formula; system; functional; remark; partial charge of the attacked titanium from Bader analysis [e]; q_Bader(leaving O) [e]; Bader effective charge of the S atom originating from the molecule [e]; net Bader charge on the transferring H [e]
TiO2 in the amorphous state; reaction Ti-O + H2S → Ti-SH + H-O of one molecule with one Ti-O bond, at one 2.08 Å bond picked for a low transition state and for a low product, with the attacked Ti bonded to 5 O, and the leaving O to 2 Ti at an angle of 143° to the bond, with the molecule beside it, before it reacts; r²SCAN+rVV10; "a learned potential made the glass; other bonds change too"; 2.31; -1.14; 0.05; 0.01